First-principles data

r2SCAN+D3(BJ)-ATM predicts that the (110) surface plane of RhAg3Zn4 (#123) (film thickness 6.5 Å) has a vacuum work function of 4.53 eV.
DFT-PBEsol gives the (010) surface plane of IrTe5 (#12) (film thickness 6.1 Å) a vacuum work function of 4.76 eV.
hybrid DFT (HSE06) gives a slab model of the (010) surface of ScZrZn3 (~13 Å thick, indexed on the ordered crystal's axes, outermost Sc replaced by Lu) a vacuum work function of 2.83 eV.
DFT-PBEsol gives a (110) film of Zr3RuO (about 9 Å thick (on the ordered crystal's own axes), with Hf for the outermost Zr) a vacuum work function of 3.47 eV.